Computed values

IrCl(CO)3* → Ir(CO)3* + Cl* on Ir(111) with 6.8 × 10¹⁴ Cl atoms/cm² present beforehand (A = 1.03 nm²) was studied in harmonic transition-state theory on RPBE//rev-vdW-DF2 (remark: the barrier may be too high, as the path starts above the reactants' lowest state; the saddle has no imaginary mode on a rigid slab; may be too fast, as any rise to the separated fragments isn't counted; the reactant is unbound in this method, so this means little), where its log10 of the forward rate constant in s⁻¹ at 200 °C equals 5.4, its log10 of the forward rate constant in s⁻¹ at 300 °C equals 6.7 and its log10 of the forward rate constant in s⁻¹ at 400 °C equals 7.6.
Within harmonic transition-state theory on RPBE//rev-vdW-DF2, decomposition of adsorbed Co(CO)3(NO) to adsorbed Co(CO)2(NO) and adsorbed CO on Co/Si-terminated CoSi2(110) (remark: a bond is so stretched that an adsorbate may be little more than its pieces; a ligand is bound by another atom than usual; the barrier may be far too high, as the path may not begin at the reactant's lowest pose; it probably has a faster way to split; the saddle is mainly another motion than the bond's breaking) is found to have a log10 of the forward rate constant in s⁻¹ at 200 °C of 6.0, a log10 of the forward rate constant in s⁻¹ at 300 °C of 7.3 and a log10 of the forward rate constant in s⁻¹ at 400 °C of 8.2.